Simulation summary

r²SCAN+rVV10 gives an N atom (in C4H11NSi; bonded to 2 C and Si, and to Ru of the surface) of reacted SiH3(NEt2) (split into C4H11NSi (on O and Ru) and 2 × H (on Ru)) on O(2×2)/Ru(0001) surface with hcp-site O at 1/4 ML coverage (adsorption density 0.99 nm⁻²) (remark: other products may be lower) a shortest N-C bond distance of 1.48 Å, a maximum N–C bond length of 1.49 Å, a r(N-Si) of 1.83 Å, a d(N–Ru_surf) of 2.24 Å and a height above the topmost non-hydrogen atom of the adsorbate-free surface of 1.1 Å. r²SCAN+rVV10 gives an N atom (bonded to 2 C and Zr; accepting an H bond from O; one of 4 alike) of intact adsorbed Zr(NMe2)4 on 4H-SiC(0001) with each outermost Si capped by one OH (adsorption density 1.02 nm⁻²) (remark: an idealized termination; at best metastable, as a reacted form is lower) a shortest N-C bond distance of 1.45 Å, a maximum N–C bond length of 1.46 Å, a r(N-Zr) of 2.13 Å, an accepted H-bond length (H···acceptor, O donor) of 1.66 Å and a height above the topmost non-hydrogen atom of the adsorbate-free surface of 2.4 Å. r²SCAN+rVV10 gives an N atom (in C6H14NSi; bonded to 2 C and Si) of reacted SiH3(NiPr2) (split into C6H14NSi (on Ta) and 3 × H (on Ta)) on bare Ta(110) (coverage 0.81 per nm²) (remark: other products may be lower) a shortest N-C bond distance of 1.47 Å, a maximum N–C bond length of 1.48 Å, a r(N-Si) of 1.71 Å and a height above the topmost non-hydrogen atom of the adsorbate-free surface of 3.5 Å. r²SCAN+rVV10 gives an N atom (in C9H17N2Zr; bonded to 2 C and Zr) of reacted ZrCp(NMe2)3 (split into C9H17N2Zr (on Si and Ti) and C2H6N (on Ti)) on clean (001) face of TiSi2 in the C54 structure (adsorption density 0.64 nm⁻²) (remark: the thin slab distorts; the surface is metastable, as it has a lower form; other products may be lower) a shortest N-C bond distance of 1.45 Å, a maximum N–C bond length of 1.46 Å, a r(N-Zr) of 2.15 Å and a height above the topmost non-hydrogen atom of the adsorbate-free surface of 3.5 Å. r²SCAN+rVV10 gives an N atom (in C8H24N4Ta; bonded to 2 C and Ta; one of 2 alike) of the adsorbed product of the step Ta(NMe2)5 → Ta(NMe2)4* + NMe2* on clean (111) surface of iridium (adsorption density 0.98 nm⁻²) (remark: the product may have lower forms) a shortest N-C bond distance of 1.44 Å, a maximum N–C bond length of 1.45 Å, a r(N-Ta) of 2.02 Å and a height above the topmost non-hydrogen atom of the adsorbate-free surface of 4.1 Å. r²SCAN+rVV10 gives an N atom (in C8H26HfN4; bonded to 2 C and Hf; one of 2 alike) of reacted Hf(NMe2)4 (turned into C8H26HfN4 (with H2 from the slab, on O)) on AlN(0001) with its top Al layer fully capped by OH and H2O in a 3:1 ratio (adsorption density 1.00 nm⁻²) (remark: the slab has an unscreened polarization field; the surface is metastable, as it has a lower form; other products may be lower) a shortest N-C bond distance of 1.45 Å, a maximum N–C bond length of 1.46 Å, a r(N-Hf) of 2.08 Å and a height above the topmost non-hydrogen atom of the adsorbate-free surface of 4.4 Å. r²SCAN+rVV10 gives an N atom (bonded to 2 C and Si, and to Cu of the surface) of intact adsorbed trimethyl(pyrrolidino)silane on clean (111) surface of copper (adsorption density 0.67 nm⁻²) a shortest N-C bond distance of 1.50 Å, a maximum N–C bond length of 1.51 Å, a r(N-Si) of 1.79 Å, a d(N–Cu_surf) of 2.36 Å and a height above the topmost non-hydrogen atom of the adsorbate-free surface of 2.6 Å. r²SCAN+rVV10 gives an N atom (in C4H12NSi; bonded to 2 C and Si, and to Hf of the surface) of the adsorbed product of the step O-H* + SiH2(NEt2)2 → O-SiH2(NEt2)* + HNEt2 on (-111)-oriented monoclinic HfO2 with a hydroxylated surface holding 2.3 terminal OH, 2.3 bridged OH and 2.3 H2O per square nanometre (adsorption density 0.76 nm⁻²) (remark: the product may have lower forms) a shortest N-C bond distance of 1.48 Å, a maximum N–C bond length of 1.50 Å, a r(N-Si) of 1.78 Å, a d(N–Hf_surf) of 2.78 Å and a height above the topmost non-hydrogen atom of the adsorbate-free surface of 0.8 Å. r²SCAN+rVV10 gives an N atom (in C12H30N4W; bonded to 2 C and W, and to Ta of the surface) of reacted W(NtBu)2(NMe2)2 (split into C10H24N3W (on N and Ta) and C2H6N (on Ta)) on structurally distorted (100)-oriented cubic TaN with a bare surface (adsorption density 0.65 nm⁻²) (remark: the thin slab distorts; the surface is metastable, as it has a lower form; other products may be lower) a shortest N-C bond distance of 1.46 Å, a maximum N–C bond length of 1.47 Å, a r(N-W) of 2.54 Å, a d(N–Ta_surf) of 2.18 Å and a height above the topmost non-hydrogen atom of the adsorbate-free surface of 1.6 Å.